DFT results

1. monoclinic HfO2 (space group P21/c), Mg on Hf's site, charge -1, spin 1/2, about C1 symmetry, nucleus: O with 3 Hf at 2.03 to 2.16 Å, 2.82 Å from the atom with the most spin: HSE06 (remark: this charge is never the stable one) p contribution to the site's PAW-sphere spin magnetisation 0.033 electrons
2. alpha-quartz silica, silicon-site aluminum, charge +1, spin 1, about C2 symmetry, nucleus: O with 2 Si at 1.59 to 1.64 Å, 2.55 Å from the atom with the most spin, mean of 2 alike: HSE06 (remark: HSE06, which gave the structure, may spread the hole too far) p contribution to the site's PAW-sphere spin magnetisation 0.058 electrons
3. alpha-alumina (space group R-3c), aluminum-site copper, charge +1, spin 1/2, about C1 symmetry, nucleus: O with 3 Al at 1.87 to 1.99 Å and 1 Cu at 1.92 Å, 1.92 Å from the atom with the most spin: HSE06 p contribution to the site's PAW-sphere spin magnetisation 0.092 electrons
4. β-silicon nitride, silicon-site manganese, charge -1, spin 2, about Cs symmetry, nucleus: N with 2 Si at 1.69 to 1.70 Å and 1 Mn at 1.85 Å, 1.85 Å from the atom with the most spin: HSE06 p contribution to the site's PAW-sphere spin magnetisation -0.036 electrons
5. HfZrO4 (space group Pc), Mg on Hf's site, polar orthorhombic phase, Hf and Zr in alternate (001) planes, charge -1, spin 1/2, about C1 symmetry, nucleus: O with 1 Mg at 2.11 Å, 1 Hf at 2.26 Å and 1 Zr at 2.28 Å, with the most spin: HSE06 p contribution to the site's PAW-sphere spin magnetisation 0.682 electrons